Sc3Ru2Cu [P4/mmm], (110) surface, 6.8 Å film by GGA-PBEsol → workfunction 4.1 eV
As2GaIn2P [Pm, #6], As-site Ge (site 4 of 4), on 1 of 8 sublattice sites by r²SCAN+rVV10 → energy of substitution 1.4 eV
K3Li2Na2RbTe4 [Fmm2, #42] by r2SCAN meta-GGA → heat of formation -1.2 eV atom⁻¹
AlB2-type B2Cr [P6/mmm, #191], (10-11) surface plane, 3.9 Å thick layer by r2SCAN meta-GGA → mean density of states in a window of roughly ±0.2 eV centred on E_F 0.341 states/eV per atom, near-E_F spin polarization 19.35 %, largest local magnetic moment (spin contribution) 1.161 Bohr magnetons